DFT results

wurtzite ZnO (space group P63mc), S on O's site next to a vacancy of O, charge 0 by DFT-r2SCAN -> atoms-in-molecules (AIM) charge of one zinc atom 1.2 Å from the defect's center 0.79 e, atoms-in-molecules (AIM) charge of one zinc atom 2.0 Å from the defect's center 1.09 e, O Bader charge averaged over 2 atoms located 2.8 Å from the center of the defect -1.26 e, Zn Bader charge averaged over 2 atoms located 2.8 Å from the center of the defect 1.19 e, Zn Bader charge averaged over 2 atoms located 2.9 Å from the center of the defect 0.93 e, O Bader charge averaged over 2 atoms located 3.5 Å from the center of the defect -1.27 e
Sr-doped m-Hf0.5Zr0.5O2 (P21/c), 3.12 cat% Sr, with 1.56% compensating O vacancies, lattice-matched to the polar phase's (001) plane under -1% biaxial strain, own minimum-energy orientation, cation disorder from a single Zr16Hf15SrO63 SQS by r2SCAN+rVV10 -> average QTAIM atomic charge of Sr 1.59 e, average QTAIM atomic charge of Hf 2.71 e, average QTAIM atomic charge of Zr 2.68 e, average QTAIM atomic charge of O -1.35 e
reaction [SbF(OH)2(H2O)](aq) ⇌ [SbF(OH)3]⁻(aq) + H⁺(aq) by PBE0-D3(BJ)/SMD//B3LYP-D4 with no outer waters and a literature proton hydration energy (remark: the same calculation in ωB97M-V/SMD missed its lab check; the method's mean absolute error on like measurements is 4.1 log units) -> pKa value at 25 °C 11.0
gaseous ScCl2Br⁻, doublet, anion of: bromodichloroscandium by ωB97X-D3(BJ) -> ZPVE 0.074 eV
YNiSi (space group Pnma, no. 62), r2SCAN cell and atomic positions, with c > a > b by PBEsol + Boltzmann transport with a constant mean free path (remark: not checked against measurements) -> relative resistivity change in a transverse magnetic field (orbital effect, averaged over three axes, B times mean free path of 100 T nm) 2.4 %, relative resistivity change in a transverse magnetic field (orbital effect, averaged over three axes, B times mean free path of 1000 T nm) 51 %, longitudinal orbital magnetoresistance Δρ/ρ at Bℓ = 100 T nm, averaged over three axes 1.3 %, longitudinal orbital magnetoresistance Δρ/ρ at Bℓ = 1000 T nm, averaged over three axes 24 %
β-Si3N4(0001) surface terminated with 6.0 NH2 and 6.0 NH per nm², cell's unreacted N-H bonds (21, held in place) around the step N-H* + HfCp(NMe2)3 → N-Hf(C5H5)(NMe2)2* + HNMe2, computational cell 1.5 nm² in area by PBEsol Born charges (remark: not checked against measurements; rough, from few k-points) -> total stretching-mode intensity IIR before the reaction step (surface-normal field) 238 km/mol
amorphous In-Ga-Zn-O (In:Ga:Zn = 1:3:6), O atom (neighbours Zn at 1.87 Å (which has 4 O), In at 2.05 Å (5 O), In at 2.07 Å (6 O); 2.4 Å from the defect) at interstitial H (charge -1; as H on metal; nearest metals Ga at 1.6 Å, Zn at 2.1 Å, In at 2.7 Å, Zn at 3.2 Å and Ga at 3.3 Å) by r2SCAN ΔSCF (remark: not checked against measurements; a learned potential made the glass; usually not the lowest form at this charge; includes a lasting rearrangement of the glass; without the cell's charged background, about 0.2 eV higher per unit of positive charge) -> O 1s core-level shift (CLS) from the mean O binding energy in the pristine film -0.82 eV
isolated Cr⁰–Cu⁰ atom pair, most stable electronic state found by scalar-relativistic r2SCAN -> E(HOMO) at a distance of 0.6 Å -4.29 eV, E(HOMO) at a distance of 0.7 Å -3.93 eV, E(HOMO) at a distance of 0.8 Å -4.32 eV, E(HOMO) at a distance of 0.9 Å -4.29 eV, E(HOMO) at a distance of 1 Å -4.15 eV, E(HOMO) at a distance of 1.1 Å -3.97 eV